DFT results

Compound	Symmetry	Case	Functional	Work function Φ [eV]
trigonal PdNi2Au3Sn6	P-3m1	(10-10) face, 3.6 Å thin film	DFT-r2SCAN	4.5